DFT results

Crystal, Space group, Method, Theoretical band gap [eV]
Pd5SnTe2, I4/mmm, r2SCAN+D3(BJ), 0.0